Calculated properties

[rev-vdW-DF2//r2SCAN+rVV10] amorphous SiO2 with 4.1 F per nm², methoxo(methyl)bis(methylcyclopentadienyl)hafnium adsorbed, 1.45 nm² cell (remark: not checked against measurements; one patch of a glass that a learned potential made; the adsorbed molecule has a nearly broken bond; the slab has a lower form): adsorption energy for molecular (undissociated) adsorption, negative if favourable = -0.71 eV
[optB88-vdW//r2SCAN+rVV10] clean TiN(100) surface, GaCl3 adsorbed on a full inhibitor layer of butanethiol (bound by BuSH → C4H9S* + ½ H2; 5.6 per nm²), less one molecule per cell,, 1.78 nm² cell (remark: not checked against measurements; the reference layer relaxed to a lower form): adsorption energy for molecular (undissociated) adsorption, negative if favourable = -0.60 eV
[ωB97M-V//r2SCAN+rVV10] a-HfO₂ (6.7 OH/nm²), (cyclopentadienyl)tris(dimethylamido)hafnium adsorbed on a full inhibitor layer of benzotriazole (bound by benzotriazole + OH* → C6H4N3* + H2O; 4.2 per nm²), less one molecule per cell,, 1.19 nm² cell (remark: not checked against measurements; one patch of a glass that a learned potential made): adsorption energy for molecular (undissociated) adsorption, negative if favourable = -0.97 eV
[r2SCAN+rVV10] (2×1)-O/W(110) with 1/2 ML of O at 3-fold sites, bis(ethylcyclopentadienyl)ruthenium adsorbed on a full inhibitor layer of aniline (bound by aniline → C6H6N* + ½ H2; 3.5 per nm²), 1.70 nm² cell (remark: not checked against measurements): adsorption energy for molecular (undissociated) adsorption, negative if favourable = -0.57 eV
[optB88-vdW//r2SCAN+rVV10] clean ruthenium (0001) surface, tricarbonyl(trimethylenemethane)ruthenium adsorbed on a full inhibitor layer of pinacolborane (bound by HBpin → BC6H12O2* + ½ H2; 2.5 per nm²), less one molecule per cell,, 1.57 nm² cell (remark: not checked against measurements): adsorption energy for molecular (undissociated) adsorption, negative if favourable = -3.33 eV
[r2SCAN+rVV10] amorphous Al₂O₃ with 7.2 OH per nm² after the reaction O-H* + Mo(PhEt)2 → O-Mo(PhEt)(PhEt·H)*, H2 adsorbed, 2.22 nm² cell (remark: not checked against measurements; one patch of a glass that a learned potential made; the slab has a lower form): adsorption energy for molecular (undissociated) adsorption, negative if favourable = -0.06 eV
[r2SCAN+rVV10] clean copper (111) surface, (1-ethyl-1,4-cyclohexadiene)(ethylbenzene)ruthenium adsorbed on a full inhibitor layer of acetic acid (bound by AcOH → C2H3O2* + ½ H2; 6.7 per nm²), less one molecule per cell,, 1.48 nm² cell (remark: not checked against measurements): adsorption energy for molecular (undissociated) adsorption, negative if favourable = -0.75 eV
[ωB97M-V//r2SCAN+rVV10] hydroxylated hexagonal La₂O₃(0001) (10.0 OH/nm²), bis(ethylcyclopentadienyl)ruthenium adsorbed, 1.20 nm² cell (remark: not checked against measurements; the slab has a lower form; the surface has many forms, and lower ones may exist): adsorption energy for molecular (undissociated) adsorption, negative if favourable = -1.03 eV
[r2SCAN+rVV10] clean molybdenum (110) surface, MoCl5 adsorbed on a full inhibitor layer of 1-hexene (bound by BuCHCH2 → BuCHCH2*; 3.3 per nm²), less one molecule per cell,, 1.54 nm² cell (remark: not checked against measurements; the inhibitors move aside, over an unknown barrier): adsorption energy for molecular (undissociated) adsorption, negative if favourable = -6.43 eV
[r2SCAN+rVV10] H–Si(110) (every top-layer Si singly H-terminated), methoxo(methyl)bis(methylcyclopentadienyl)hafnium adsorbed, 1.25 nm² cell (remark: not checked against measurements): adsorption energy for molecular (undissociated) adsorption, negative if favourable = -0.57 eV